First-principles data

We ran r2SCAN meta-GGA on trigonal CaRh2O6 (P-31m) and found that its DOS near EF (about ±0.2 eV) is 0.467 states/eV per atom, its spin polarisation near the Fermi level is -96.87 % and its largest atomic spin magnetic moment is 0.905 Bohr magnetons.